Computed values

Formula & Symmetry & Case & Functional & Electronic DOS in a window of about ±0.2 eV centered on the Fermi energy [states/eV per atom] & Average v$_F$ [10⁵ m/s] & Energy difference ΔE with respect to the unstrained lattice [meV/atom] & ⟨σ$_∥$⟩ (tension positive) [GPa] \\
\hline
WGeSi & I4mm & +0.75% biaxial strain in the (100) plane & PBEsol & 0.182 & 4.778 & 2.241 & 3.374 \\